Calculated properties

[r2SCAN with spin-orbit coupling in second variation] O3-LiFeO2: orbital moment m_L of the most magnetic atom calculated with r²SCAN = 0.012 Bohr magnetons
[r2SCAN with spin-orbit coupling in second variation] Mn3Sb2 (Ibam): orbital moment m_L of the most magnetic atom calculated with r²SCAN = 0.020 Bohr magnetons
[r2SCAN with spin-orbit coupling in second variation] LuMnGe (P4/nmm): orbital moment m_L of the most magnetic atom calculated with r²SCAN = 0.001 Bohr magnetons
[r2SCAN with spin-orbit coupling in second variation] Mn3RhPt4 (Cmmm): orbital moment m_L of the most magnetic atom calculated with r²SCAN = 0.020 Bohr magnetons